DFT results

At the r2SCAN with HSE06 band edges level, a sulfur-on-silicon antisite defect in HP2-silicon disulfide (at (0.2, 0.13, 0.66) on a 4e lattice site) shows an E(+2/+1) - E_VBM of 0.99 eV, an E_CBM - E(+2/+1) of 2.87 eV, an E(+1/0) - E_VBM of 1.16 eV, an E_CBM - E(+1/0) of 2.70 eV, an E(0/-1) - E_VBM of 2.34 eV and an E_CBM - E(0/-1) of 1.52 eV.
At the r2SCAN+rVV10 with HSE06 band edges level, a platinum vacancy defect in PtP2S6 [C2] (remark: further charges may be stable) shows an E(0/-2) - E_VBM of 1.47 eV, an E_CBM - E(0/-2) of 0.44 eV, an E(-2/-3) - E_VBM of 1.72 eV and an E_CBM - E(-2/-3) of 0.19 eV.